First-principles data

* polar o-phase (Pca21) HfO2 (100) film with 6 layers of metal ions and vacuum on both sides, polarization along c, 1×2 supercell of 51 Å², unpassivated, 1 Ba on Hf sites plus 1 V_O, dopants in the central layers: one-shot HSE06 on r²SCAN+rVV10 orbitals and geometries (remark: not checked against measurements) solution energy per Ba, taking up rock-salt BaO and giving off monoclinic HfO2 1.760 eV per Ba